{"compound": "Sn-O scission by HF(aq) in Sn(CH₃)(OH)₂-OSn(OH)₂CH₃ (Sn-oxo resist cluster model)", "system": "3 extra explicit H2O, [etchant] = 1 M, incoming ligand coordinates to the metal first", "method": "LC-ωPBE-D3(BJ)/SMD//B3LYP-D4", "remark": "this method missed its lab check; the metal has fewer neighbors than in many solids, so may react far more easily than its film; the metal may hold too few waters; ωB97M-V's barriers on metals are below measured ones; forms with a further bridge, which can be much lower, were left out", "Gibbs free energy barrier at 25 °C (largest rise from the reactants or any preceding minimum) [kJ mol⁻¹]": 44.6, "base-10 logarithm of the per-bond Eyring rate in s⁻¹ at 25 °C and an etchant concentration of 1 mol L⁻¹": 5.0}
{"compound": "low-density amorphous InGaZnO₄ (5.24 g/cm³)", "system": "O atom (neighbours Zn at 1.86 Å (which has 3 O), Zn at 1.92 Å (4 O), In at 2.11 Å (5 O); 3.58 Å from the defect) at an O vacancy (charge +1; the missing O was bonded to 2 Ga and 1 Zn; nearest metals Ga at 1.8 Å, Ga at 1.8 Å, Zn at 2.1 Å, Zn at 2.9 Å and Zn at 3.6 Å)", "method": "HSE06 on r2SCAN geometries", "remark": "a learned potential made the glass; the structure isn't a minimum in HSE06; this form is never the stable one in HSE06", "s-orbital spin population in the atom's PAW sphere [electrons]": 0.004, "p-orbital spin population in the atom's PAW sphere [electrons]": 0.054}
{"compound": "diamond cubic Si", "space_group": "Fd-3m", "system": "interstitial Mg", "method": "DD-RSH-CAM", "Mg–Si nearest-neighbour bond length for charge +2 [Å]": 2.49}
{"compound": "amorphous indium gallium zinc oxide with an atomic ratio of In:Ga:Zn = 1:4:1", "system": "Ga atom (neighbours O at 1.81, 1.88, 1.88 and 1.91 Å; nearest metal Ga at 3.08 Å; 4.9 Å from the defect) at an O vacancy (charge +1; the missing O was bonded to 3 Ga; nearest metals Ga at 1.7 Å, Ga at 1.9 Å, Ga at 2.6 Å, Zn at 3.4 Å and Ga at 3.4 Å)", "method": "r²SCAN", "remark": "a learned potential made the glass; this form is never the stable one in HSE06", "s-orbital spin population in the atom's PAW sphere [electrons]": 0.001, "p-orbital spin population in the atom's PAW sphere [electrons]": 0.001, "nd↑ − nd↓ in the atom's PAW sphere [electrons]": 0.001}
{"compound": "NiSi₂ (nickel disilicide)", "space_group": "Fm3̄m, No. 225", "system": "isolated [100] wire in vacuum, 0.86 nm in diameter,, Ni₈Si₁₆ per period, 24 atoms in total", "method": "RPBE on rescaled r2SCAN geometries", "remark": "this method missed its lab check on elements' work functions; run without spin, though it may be magnetic", "WF [eV]": 4.72}
{"compound": "freestanding (100)-oriented monoclinic ZrO₂ (P21/c) thin film with a thickness of 2 cation layers", "system": "zero adsorbate coverage", "method": "one-shot HSE06 on r2SCAN+rVV10 orbitals and geometries", "remark": "not checked against measurements; the k-mesh can miss a band edge", "EA (bulk band edge, mean of both faces) [eV]": 2.92}
{"compound": "dissociation of adsorbed Ir(CF₃C(O)CC(CF₃)O) into Ir* and CF₃C(O)CC(CF₃)O* on Ir(111)", "method": "rev-vdW-DF2", "iridium-oxygen distance in the activated complex (bond being broken) [Å]": 2.61, "ν‡ (magnitude of the imaginary frequency, fixed slab) [cm⁻¹]": 145, "q_ads(TS), net Bader charge [e]": -0.73, "ZPE(TS) − ZPE(reactant state) [eV]": -0.01}
{"compound": "GaPdY", "space_group": "Pnma, No. 62", "system": "crystal structure from r2SCAN, cell edges b, a, c in order of increasing length", "method": "HSE06", "ballistic-limit conductance per cross-sectional area, current crossing the (001) plane [×10¹⁵ S/m²]": 0.341, "ballistic-limit conductance per cross-sectional area, current crossing the (100) plane [×10¹⁵ S/m²]": 0.494, "ballistic-limit conductance per cross-sectional area, current crossing the (010) plane [×10¹⁵ S/m²]": 0.492, "ballistic-limit conductance per cross-sectional area, current crossing the (110) plane [×10¹⁵ S/m²]": 0.513, "ballistic-limit conductance per cross-sectional area, current crossing the (101) plane [×10¹⁵ S/m²]": 0.452, "ballistic-limit conductance per cross-sectional area, current crossing the (011) plane [×10¹⁵ S/m²]": 0.462}
{"compound": "monoclinic gallium sesquioxide", "system": "oxygen vacancies, neutral defect on the three-coordinate oxygen site adjoining two Ga-centered octahedra, averaged over crystal directions", "method": "PBEsol (partly with r2SCAN force constants) + T-matrix and Boltzmann transport", "remark": "the same calculation in r2SCAN missed its lab check; a lower structure may have been missed; this charge state may not be the stable one", "phononic thermal conductivity at 300 K with 1 × 10¹⁷ defects per cubic centimeter [W/m·K]": 17.0, "kL (300 K, defect conc. 1e18 cm⁻³) [W/m·K]": 16.9, "κ_lat(300 K) at a defect concentration of 1×10¹⁹ cm⁻³ [W/m·K]": 16.2, "κ_latt(300 K) at a defect concentration of 1×10²⁰ cm⁻³ [W/m·K]": 13.5, "lattice thermal conductivity at 300 K for a defect concentration of 1 × 10²¹ cm⁻³ [W/m·K]": 7.44}
{"compound": "W segregated to the coincidence interface between Ru(0001) and N-terminated wurtzite AlN(0001̄)", "system": "one solute per 0.76 nm² of interface, lattice-matched at 4:3 surface cells with a 30° twist, mismatch strain of 0.5% and 0.5% taken up by AlN", "method": "RPBE", "remark": "the same calculation in r2SCAN missed its lab check; an idealized interface, with no sites tried inside the AlN; includes a transfer of charge that parted faces wouldn't have", "Δ(2γ_int) per solute atom in the Rice-Wang model, solute on the AlN fracture surface (negative = embrittling) [eV]": -1.46}
{"compound": "clean W(110) vs. a-Si₃N₄, σ(NH₂) = 4.3 nm⁻², σ(NH) = 4.3 nm⁻²", "system": "initial uptake of Mo(CO)6 after the inhibitor aniline (100 Pa; a layer with a one-molecule gap in each cell wherever it stays), precursor partial pressure 10 Pa", "method": "transition-state theory on r2SCAN+rVV10 (no better than guessing on published processes)", "remark": "this method missed its lab check on sticking probabilities; first steps on ideal surfaces, not a film's selectivity; one patch of a glass that a learned potential made; the slab has a lower form; this approach missed its lab check on selectivity; uptake on W(110) may be too high", "base-10 logarithm of the uptake rate on W(110) relative to Si₃N₄ at 150 °C": 11.8, "base-10 logarithm of the uptake rate on W(110) relative to Si₃N₄ at 250 °C": 10.3, "base-10 logarithm of the uptake rate on W(110) relative to Si₃N₄ at 350 °C": 9.3}
{"compound": "(100) facet of TiN, N/Ti-terminated, with adsorbed CHC", "system": "1.07 nm² of surface per periodic cell", "method": "RPBE//rev-vdW-DF2", "remark": "not checked against measurements", "ΔEf per adsorbate at 0.9 nm^-2 vs. CH₄(g) and H₂(g), mean [eV]": 4.33, "ΔEf per adsorbate at 3.7 nm^-2 vs. CH₄(g) and H₂(g), mean [eV]": 4.57}
{"compound": "dehydrated amorphous SiO₂ surface exposing strained silicon atoms and bearing 1.4 free OH groups per square nanometer", "system": "Si atom (bonded to 3 C and N; one of 2 alike) of intact adsorbed SiMe3(NHSiMe3), surface coverage 0.69 nm⁻²", "method": "HSE06 ΔSCF on r2SCAN+rVV10 geometries", "remark": "not checked against measurements; one small patch, and a learned potential made the glass; the surface is metastable, as it has a lower form", "core-level Si 2p3/2 binding-energy shift (relative to Si bonded to N and 3 C in gaseous SiMe3(NHSiMe3)) [eV]": 1.28}
{"compound": "TiSi₂ (titanium disilicide)", "space_group": "Fddd, No. 70", "system": "Zn solute, Δμi ≤ 0 and vacancy E_f ≥ 0 as the only bounds on the rich limits, no limits from other compounds", "method": "PBEsol on r2SCAN geometries", "remark": "not checked against measurements", "activation energy for interstitial diffusion at equilibrium under Ti-rich conditions, referenced to the most stable site [eV]": 3.08, "activation energy for interstitial diffusion at equilibrium under Si-rich conditions, referenced to the most stable site [eV]": 2.07}
{"compound": "β-Si₃N₄(0001) with surface group densities of 6.0 nm⁻² (OH) and 6.0 nm⁻² (NH)", "system": "MoCl5 adsorbed on a full inhibitor layer of (dimethylamino)trimethylsilane (bound by SiMe3(NMe2) + H* → SiC3H9* + C2H7N; 2.0 per nm²), lateral cell area 1.50 nm², under 10 Pa of gas", "method": "transition-state theory on r2SCAN+rVV10", "remark": "not checked against measurements; the slab has a lower form; with estimated vibrations", "log10 of the equilibrium site occupancy (fraction of sites) by the intact molecule at 400 °C, neglecting reactions": -10.2}
{"compound": "O on an interstitial site at the (211) twin boundary in C11b-structured WSi₂", "system": "A = 0.85 nm² per solute", "method": "r²SCAN", "remark": "not checked against measurements", "lowest segregation energy relative to an interstitial site in bulk WSi₂ (negative = favored) [eV]": -2.28}
{"compound": "the gas-phase dissociation PH2(CF3) → PH2 + CF3", "method": "PBE0-D3(BJ)//ωB97X-D3(BJ)", "remark": "not checked against measurements", "bond strength (BDE, 0 K) [eV]": 2.92}
{"compound": "thermal ALD of Mo3Si on Si-terminated Mo3Si(110) from Mo((CH3)3CN)2(N(CH3)2)2, then SiH4", "system": "doses: 10 Pa for 2 s then 100 Pa for 10 s, with 5 s purges", "method": "a mean-field microkinetic model on r2SCAN+rVV10//rev-vdW-DF2 (worse than guessing on published processes)", "remark": "this model missed its lab check; growth from the precursor alone may be false; the model has no sink for the precursor's carbon, so any that stays limits growth; saturation is unsure, as dense layers rebuild the surface; no growth of Mo3Si, with solid Si3N4 favoured; that may be false, as this functional puts deposition too far uphill; not yet steady", "net growth per cycle (GPC) of Mo at 100 °C [atoms/nm²]": 0.0063, "net growth per cycle (GPC) of Si at 100 °C [atoms/nm²]": 0.013, "net growth per cycle (GPC) of Mo at 300 °C [atoms/nm²]": 0.023, "net growth per cycle (GPC) of Si at 300 °C [atoms/nm²]": 0.045}
{"compound": "CO₂ on W(110)", "method": "detailed balance with unit sticking on RPBE//rev-vdW-DF2", "remark": "the same calculation in rev-vdW-DF2 missed its lab check on binding energies", "common logarithm of the desorption rate coefficient k_des in s⁻¹ at 200 °C": 9.2, "common logarithm of the desorption rate coefficient k_des in s⁻¹ at 300 °C": 10.4, "common logarithm of the desorption rate coefficient k_des in s⁻¹ at 400 °C": 11.3}
{"compound": "gaseous GeH3(SMe)⁻", "system": "doublet, anion of: (methanethiolato)germane", "method": "ωB97X-D3(BJ)", "remark": "the ion is at best metastable", "stockholder (Hirshfeld) charge on Ge [e]": -0.09, "minimum Hirshfeld atomic charge among terminal H atoms on the central Ge [e]": -0.17, "highest Hirshfeld charge on a terminal H atom bonded to the central Ge [e]": -0.13, "Hirshfeld charge on the methanethiolato ligand [e]": -0.49, "net Hirshfeld spin population at the Ge site": 0.49, "lowest net Hirshfeld spin on a single-atom hydrogen ligand of the germanium center": 0.02}
{"compound": "gas-phase reaction Nb(OEt)5 + SiH4 → NbH(OEt)4 + SiH3(OEt)", "method": "ωB97M(2)//PBE0-D3(BJ)", "remark": "not checked against measurements; the saddle lies below the separated products; a lower saddle may have been missed", "enthalpy of activation at 298 K (one step, relative to separated reactants) [kJ mol⁻¹]": 26.3}
{"compound": "Al₃Pd₂", "space_group": "P3̄m1, No. 164", "system": "Al monovacancy (V(Al))", "method": "RPBE + transition-state theory with r2SCAN vibrations", "remark": "the same calculation in r2SCAN missed its lab check on diffusion in compounds", "log₁₀(Dd / cm² s⁻¹) of the defect itself at 300 °C, perpendicular to the c axis": -9.7}
{"compound": "Ru(0001) surface with a 1/4 ML p(2×2) oxygen adlayer in hcp hollow sites", "system": "S atom (in OS; bonded to O, and to 2 Ru of the surface) of reacted SOCl2 (split into OS (on Ru) and 2 × Cl (on Ru)), surface coverage 0.99 nm⁻²", "method": "r2SCAN ΔSCF on r2SCAN+rVV10 geometries", "remark": "other products may be lower", "S 2p3/2 BE (vs. EF, one-point calibration to experiment) [eV]": 162.86}
{"compound": "N vacancy near the pseudomorphic Al₀.₂₅Ga₀.₇₅N/GaN(0001) interface", "system": "in GaN, 1.6 Å from interface 1 (GaN (0001), Ga face, against Al₀.₂₅Ga₀.₇₅N), 4 Ga neighbours", "method": "TASK", "remark": "one site in one model; one charge is only metastable; the same calculation in HSE06 missed its lab check", "(+3/+1) charge transition level above the VBM of GaN [eV]": -0.05, "(+2/+1) charge transition level above the VBM of GaN [eV]": -0.13}
{"compound": "HfO₂(001) (monoclinic, clean surface)", "system": "ordered monolayer of the thiol C12H26S (R-SH → RS* + H*, R = dodecyl, H* on a surface anion), packing density 3.79 molecules/nm², 1 per supercell", "method": "rev-vdW-DF2", "number of gauche defects in the chains [per cell]": 0, "average number of molecule–surface bonds [per molecule]": 2, "average S(molecule)–Hf(surface) bond distance [Å]": 2.79}
{"compound": "CF₃CF₂CF₂CF₂CF₂ + F⁻ channel of DEA to gaseous C₅F₁₂", "system": "parent molecule: perfluoropentane", "method": "PBE0-D3(BJ)//ωB97X-D3(BJ)", "remark": "not checked against measurements", "thermochemical reaction threshold ΔE(0 K) [eV]": 1.89}
{"compound": "rutile tin(IV) oxide", "system": "Ga-for-Sn substitution (Ga(Sn)), charge +1, spin 1, about C2v symmetry, nucleus: Sn with 6 O at 2.05 to 2.09 Å, 3.57 Å from the atom with the most spin, mean of 4 alike", "method": "DD-PBE0 on HSE06 geometries", "remark": "the isotropic part lacks core polarization", "Fermi contact term of the ¹¹⁹Sn hyperfine interaction [MHz]": 10.4, "¹¹⁹Sn dipolar hyperfine coupling T (A∥ = a_iso + 2T) [MHz]": -0.60}
{"compound": "cluster of 4 Pt atoms on the bare MgO(100) surface", "system": "lowest-energy isomer identified, without surface reaction", "method": "HSE06+D3(BJ)//r2SCAN+rVV10", "remark": "the same calculation in r2SCAN+rVV10 missed its lab check", "energy released per atom when isolated adatoms aggregate into the cluster (positive if exothermic) [eV]": 1.05, "average binding energy per atom of the supported cluster, free-atom reference (positive = bound) [eV]": 3.63, "energy to split into supported clusters of 2 and 2 atoms [eV]": 2.94}
{"compound": "amorphous In-Ga-Zn oxide (In:Ga:Zn = 1:1:2)", "system": "O atom (bonded to 1 In and 2 Ga; 2.79 Å from the defect) at an O vacancy (charge 0; the missing O was bonded to 2 Ga and 1 Zn; nearest metals Ga at 1.5 Å, Ga at 1.8 Å, Ga at 3.2 Å, Zn at 3.3 Å and Zn at 3.4 Å)", "method": "r²SCAN", "remark": "such values missed their lab check; a learned potential made the glass; includes a lasting rearrangement of the glass", "¹⁷O quadrupole coupling constant (C_Q) [MHz]": 6.08, "quadrupole asymmetry parameter η": 0.16}
{"compound": "Ge (germanium)", "system": "defect pair of a substitutional N dopant and a substitutional Al dopant (N(Ge)–Al(Ge)), at the measured lattice, charge 0, atom: N with 1 Al at 2.01 Å and 3 Ge at 2.11 to 2.12 Å, part of the defect", "method": "r2SCAN ΔSCF", "remark": "such values missed their lab check; one k-point can split like atoms by about 0.3 eV; less sure, as charge may have moved towards the hole", "N 1s BE shift referenced to the nitrogen-on-germanium defect with charge -1 [eV]": 1.29, "final-state relaxation contribution to the N 1s BE shift (reference: N on the Ge sublattice at charge -1) [eV]": -0.18}
{"compound": "amorphous Ta2O5 with 4.7 OH per nm²", "system": "reaction O-H* + MoOF4 → O-MoOF3* + HF, 1.27 nm² cell, gas at 10 Pa", "method": "transition-state theory on r2SCAN+rVV10", "remark": "this method missed its lab check on sticking probabilities; a lower path may exist; a proton moves first, over the path's highest saddle; includes a surface proton's move; one patch of a glass that a learned potential made; the slab has a lower form; with estimated vibrations", "Arrhenius activation energy at 250 °C, relative to the adsorbed state [eV]": 0.39, "log10(ν / s⁻¹) of the reaction out of the adsorbed state at 250 °C": 12.2, "log10 k_fwd (k_fwd in s⁻¹, adsorbed reactant) at 250 °C": 8.5}
{"compound": "an As dangling bond (backed by one Al, one Ga and one In) near the interface of Al2O3 on As-terminated In0.5Ga0.5As(001)", "system": "0.8 Å into the In0.5Ga0.5As from interface 2, the lower As-terminated (001) face of In0.5Ga0.5As against Al2O3, Fermi level at the VBM of In0.5Ga0.5As, against H2 molecules", "method": "r²SCAN", "remark": "one site in one model; not checked against measurements", "formation energy in charge state -1, referenced to the H-passivated site [eV]": 0.44}